| Crystal | Symmetry | Case | Method | Remark | Result |
|---|---|---|---|---|---|
| TiWRu3Co2Ni | I212121 | at 4 GPa | SCAN | - | density of states within about 0.4 eV of the Fermi level 0.885 states/eV per atom |
| AuCu2GaTe4 | Amm2 | - | r2SCAN+SOC | - | density of states within about 0.4 eV of the Fermi level 0.423 states/eV per atom |
| MoCu3RuNi3 | Cm | - | DFT-r2SCAN | - | density of states within about 0.4 eV of the Fermi level 0.936 states/eV per atom; energy relative to the Pmm2 order -67.94 meV/atom |
| Co3Ir | P3m1 | - | optB88-vdW | - | density of states within about 0.4 eV of the Fermi level 1.218 states/eV per atom; spin polarisation near the Fermi level -13.88 %; largest spin moment on one atom 1.593 μB |
| Ni2Cu4Al9 | P-3m1 | at 20 GPa | SCAN | - | density of states within about 0.4 eV of the Fermi level 0.199 states/eV per atom |
| HfCo2Sn | P42/mmc | - | DFT-r2SCAN | - | density of states within about 0.4 eV of the Fermi level 0.287 states/eV per atom; spin polarisation near the Fermi level 76.74 %; largest spin moment on one atom 1.214 μB |
| C12H12Br2Cl2AuN2 | P-1 | - | r2SCAN+D4 | - | density of states within about 0.4 eV of the Fermi level 0.091 states/eV per atom |
| Ba2FeTaO6 | P4/mmm | P4/mmm order with 33% unlike pairs | DFT-r2SCAN | - | density of states within about 0.4 eV of the Fermi level 0.136 states/eV per atom; spin polarisation near the Fermi level -65.66 %; largest spin moment on one atom 4.004 μB |
| NbTe2 | P-6m2 | -3% uniaxial strain along [1-100] | HISS | - | density of states within about 0.4 eV of the Fermi level 0.633 states/eV per atom |
| TiNbC | P3m1 | P3m1 order with 25% unlike pairs | r2SCAN+rVV10 | - | density of states within about 0.4 eV of the Fermi level 0.704 states/eV per atom |
| Rh2Ni4In7Sn | Pm | on the lattice of Rh2Pt4In7Sn | DFT-PBEsol | - | density of states within about 0.4 eV of the Fermi level 0.669 states/eV per atom |
| Co2BiSbO8 | Immm | - | DFT-r2SCAN | - | density of states within about 0.4 eV of the Fermi level 0.260 states/eV per atom |
| TaNb2WTe8 | P-6m2 | - | vdW-DF-C09 | - | density of states within about 0.4 eV of the Fermi level 0.627 states/eV per atom |
| In5GaAl2N4Sb4 | Pm | - | DFT (LDA) | - | density of states within about 0.4 eV of the Fermi level 0.244 states/eV per atom |
| Ti7W6O30 | P3 | - | DFT-r2SCAN | - | density of states within about 0.4 eV of the Fermi level 0.268 states/eV per atom |
| Sn2CrTe2F2 | P-4m2 | - | DFT-PBEsol | not the ground state | density of states within about 0.4 eV of the Fermi level 0.538 states/eV per atom; largest spin moment on one atom 3.412 μB |
| Ta4PtCu3Al4 | Amm2 | at 10 GPa | OFR2 | - | density of states within about 0.4 eV of the Fermi level 0.588 states/eV per atom |
| Cd3Dy | I4/mmm | - | DFT-r2SCAN | - | density of states within about 0.4 eV of the Fermi level 1.248 states/eV per atom |
| CoRh3Bi4P4 | P1 | - | DFT-PBEsol | - | density of states within about 0.4 eV of the Fermi level 0.253 states/eV per atom |
| Mo15Ru | Pm-3m | on the lattice of Ta15Ru | DFT-r2SCAN | - | density of states within about 0.4 eV of the Fermi level 0.859 states/eV per atom |
| MnAuSe4 | P2/m | spins up-up-down | TM | - | density of states within about 0.4 eV of the Fermi level 0.412 states/eV per atom; spin polarisation near the Fermi level -12.15 %; largest spin moment on one atom 2.341 μB; energy relative to the parallel start 62.36 meV per Mn atom |
| Hf6Co4Cu5Au | Amm2 | at 16 GPa | r2SCAN+SOC | - | density of states within about 0.4 eV of the Fermi level 0.651 states/eV per atom |
| La4Bi3Te | P2/c | - | r2SCAN+SOC | - | density of states within about 0.4 eV of the Fermi level 0.364 states/eV per atom |
| MoRu12 | Im-3 | -0.75% biaxial strain in the (001) plane | DFT-PBEsol | - | density of states within about 0.4 eV of the Fermi level 1.091 states/eV per atom; energy relative to the unstrained cell 3.193 meV/atom; mean in-plane stress, positive in tension -4.398 GPa |